CsBiHf2S6 (C2/m); HSE06; calculated smallest direct band-gap energy Eg,dir 2.02 eV
monoclinic Bi2O5 (bismuth oxide) (#15); HSE06; calculated smallest direct band-gap energy Eg,dir 0.44 eV
tetragonal MgCdSn2P4 (magnesium cadmium tin phosphide) (#82); HSEsol; calculated smallest direct band-gap energy Eg,dir 1.72 eV; calculated Eg (with SOC) 1.70 eV; crystallographic density Dx 4.20 g/cc; energy relative to competing phases 6 meV atom⁻¹
BeWO4 (P63mc); HSE06; calculated smallest direct band-gap energy Eg,dir 6.41 eV; calculated Eg (with SOC) 6.38 eV; crystallographic density Dx 3.60 g/cc; energy relative to competing phases -7 meV atom⁻¹
pyrochlore lutetium pyrogermanate (#227); HSE06; calculated smallest direct band-gap energy Eg,dir 5.50 eV; crystallographic density Dx 8.53 g/cc; energy relative to competing phases 6 meV atom⁻¹
GaOBr (Pca21); HSE06+D3; calculated smallest direct band-gap energy Eg,dir 3.33 eV; calculated Eg (with SOC) 3.22 eV; crystallographic density Dx 4.37 g/cc; energy relative to competing phases 2 meV atom⁻¹
orthorhombic Ca3SnO3Te (#31); HSE06; calculated smallest direct band-gap energy Eg,dir 1.17 eV; calculated Eg (with SOC) 1.10 eV
trigonal BeCHF2 (#164); HSE06; calculated smallest direct band-gap energy Eg,dir 3.92 eV
monoclinic Si6O11S2 (#5); HSEsol; calculated smallest direct band-gap energy Eg,dir 3.36 eV; crystallographic density Dx 2.20 g/cc; energy relative to competing phases 35 meV atom⁻¹
monoclinic La2SbN (#11); r²SCAN; calculated smallest direct band-gap energy Eg,dir 0.20 eV
trigonal aluminum vanadate (#152); r²SCAN; calculated smallest direct band-gap energy Eg,dir 4.02 eV
cubic Cs3NaSe (cesium sodium selenide) (#221); r2SCAN+rVV10; calculated smallest direct band-gap energy Eg,dir 0.75 eV
monoclinic Ca2Lu2Si2O9 (#14); HSE06; calculated smallest direct band-gap energy Eg,dir 6.32 eV
monoclinic BeSc2GeS6 (#14); HSE06; calculated smallest direct band-gap energy Eg,dir 2.60 eV; calculated Eg (with SOC) 2.59 eV
4H-barium manganite; HSE06; calculated smallest direct band-gap energy Eg,dir 3.41 eV
SrBi2O4 (I4/mmm); r2SCANh; calculated smallest direct band-gap energy Eg,dir 1.96 eV; calculated Eg (with SOC) 1.34 eV; crystallographic density Dx 7.49 g/cc; energy relative to competing phases 79 meV atom⁻¹; vs experimental value: SrBi2O4 (C2/m): density = 7.392 g/cm³ (from XRD lattice parameters)